DFT results

At the PBEsol ΔSCF on r2SCAN+rVV10 geometries level, a C atom (in C2H6In; bonded to 3 H and In; one of 2 alike) of the adsorbed product of the step O-H* + InMe3 → O-InMe2* + CH4 on Si0.5Ge0.5(100), with OH on each dimer's Si and H on its Ge, on alternate sides of the row (coverage 0.82 per nm²) (remark: its lab check passed, but had no case like this; one random arrangement of the alloy; the product may have lower forms) shows an EB(C 1s) (adsorbate-free surface E_vac = 0, calibrated to one experimental line) of 288.60 eV.
At the ωB97M-V with measured sublimation enthalpies level, the reaction Ni(tmeda)Cl2(g) + SiH4(g) → Ni(s) + tmeda(g) + SiCl2(g) + 2 H2(g) (tmeda: tetramethylethylenediamine) (remark: this method missed its lab check) shows a ΔH_298K for the reaction of 1.01 eV.
According to r2SCAN molecular dynamics, one impact of a neutral 5 eV H atom on fluorine-terminated silicon (100) in the 2×1 reconstruction (one F at each end of every dimer) (normal incidence, aim point 0.1 Å from the highest-lying Si, line–atom distances 0.59 Å (F, 1.5 Å above top) and 0.10 Å (Si, at top), 0 K slab, depth = distance below the highest host atom, negative when above) (remark: the total energy wasn't well conserved; one trajectory, not a mean) has a kinetic energy (KE) of the bombarding particle after 0.3 fs of 5.01 eV, a kinetic energy (KE) of the bombarding particle after 2.3 fs of 4.96 eV, a kinetic energy (KE) of the bombarding particle after 4.4 fs of 4.61 eV, a kinetic energy (KE) of the bombarding particle after 6.6 fs of 3.83 eV, a kinetic energy (KE) of the bombarding particle after 9.1 fs of 2.71 eV and a kinetic energy (KE) of the bombarding particle after 11.6 fs of 3.82 eV.
At the DD-PBE0 on HSE06 geometries level, a nearest-neighbor Ca_Hf–Ta_Hf pair in monoclinic hafnium oxide (P21/c, #14) (charge 0, spin 1/2, about C1 symmetry, nucleus: Hf with 7 O at 2.03 to 2.23 Å, 3.2 Å from the atom with the most spin) (remark: this charge is never the stable one; the isotropic part lacks core polarization) shows a Hf-177 isotropic HFCC of -5.99 MHz and a dipolar ¹⁷⁷Hf hyperfine coupling constant T (A∥ = a_iso + 2T) of -0.24 MHz.
At the r2SCAN level, As-site O at the 30° Al-core Shockley partial in cubic aluminum arsenide (F-43m, #216) (Burgers vector 1/6⟨112⟩, line along ⟨110⟩, glide plane (111), core structure: glide set, with its core atoms paired along the line, one defect per 16.1 Å of line) shows a distance between O and its closest neighboring atom at the core, charge +1 of 1.86 Å, a q_Löwdin(O) at the dislocation core, defect charge q = +1 of -0.81 e, a lowest-energy site to core center distance (q = +1) of 2.9 Å and an excess Voronoi volume, in the undecorated dislocation core, of the lowest-energy site for defect charge +1 of -1.0 %.
According to PBEsol on HSE06 geometries, a nearest-neighbor Si_As–Va_Ga pair in cubic gallium arsenide (charge -1, spin 1/2, about Cs symmetry, nucleus: As with 3 Ga at 2.46 Å, with the most spin) (remark: this charge is never the stable one; not a gapped ground state in this method) has a ⁷⁵As nuclear quadrupole coupling constant of 23.7 MHz and an integrated spin magnetization in the atom's Voronoi volume of 0.294 electrons.
At the r2SCAN level, Si diffusion in bulk Ir (remark: this method missed its lab check) shows an activation energy for diffusion (including any defect formation energy) of 3.21 eV.
According to DD-r2SCAN, a nearest-neighbor N_O–Zr_Al pair in sapphire (alumina) (most stable configuration of each charge state) (remark: its two charges lie on unlike sites or axes; not checked against measurements) has a (0/1-) thermodynamic transition level above the valence band edge of 8.02 eV, a ∂(ε(0/-1) − E_VBM)/∂P of 18 meV/GPa and a pressure dependence of the (0/-1) level depth below EC, d(EC − ET)/dP of 32 meV/GPa.
At the PBEsol ΔSCF on r2SCAN+rVV10 geometries level, a surface Cu atom (bonded to 2 O, and to C and Mo of the adsorbate; 0.8 Å below the adsorbate-free surface's top heavy atom) beside intact adsorbed Mo(CO)6 on bare Cu2O(111) (coverage 0.81 per nm²) (remark: its lab check passed, but had no case like this; another termination may be more stable; the surface is metastable, as it has a lower form; partly dissociated, with a bond stretched by over 18%; includes a rearrangement of the slab; its calibration, in a metal, may not carry over; a bond of the surface opens; less sure for a transition metal in a compound) shows an EB(Cu 2p3/2) (adsorbate-free surface E_vac = 0, calibrated to one experimental line) of 937.53 eV.
At the rev-vdW-DF2 level, the reaction NiCp2* → Ni(cyclo[CCHCHCHCH])(Cp)* + H* on Ni/Si-terminated NiSi(111) precovered with 2.6 N(CH3)2 per nm² (supercell area of 1.54 nm²) (remark: this method missed its lab check on clean surfaces' barriers) shows a transition-state energy relative to the adsorbed reactant of 0.77 eV and a TS energy shift, covered minus clean surface, gas-referenced of 0.55 eV.
At the r2SCAN ΔSCF on r2SCAN+rVV10 geometries level, a C atom (bonded to 2 H, C and Ga; one of 3 alike) of intact adsorbed GaEt3 on bare MgO(100) (coverage 0.71 per nm²) (remark: its lab check passed, but had no case like this) shows an EB(C 1s) (adsorbate-free surface E_vac = 0, calibrated to one experimental line) of 287.99 eV.
According to B3LYP-D4/C-PCM, the wet-etch step in which aqueous H2O2 breaks the W-O bond of the WO3 cluster model WO2(OH)-OWO2OH while keeping its own O-O bond (explicit solvation by 3 further H2O, 1 mol dm⁻³ etchant, mechanism in which the metal first coordinates the new ligand) (remark: this method missed its lab check; the metal has fewer neighbors than in many solids, so may react far more easily than its film; the metal may hold too few waters; ωB97M-V's barriers on metals are below measured ones; forms with a further bridge, which can be much lower, were left out) has a G(top) − G(bottom) at 25 °C for the two points that set the ωB97M-V barrier of 44.4 kJ mol⁻¹.